r2SCAN meta-GGA run on AgCuHgSnTe4 [I-4] finished: bulk modulus = 45 GPa
r2SCAN meta-GGA run on Hf5Ge3 [P63/mcm], (11-22) surface finished: E_vac − E_F = 3.84 eV
r²SCAN+rVV10 run on In2Se [No. 164], (01-11) surface finished: specific surface energy = 0.39 J/m^2
r²SCAN+rVV10 run on NaZn2GaTe4 [No. 121] finished: modulus of elasticity in shear = 13 GPa, Young's modulus E = 34 GPa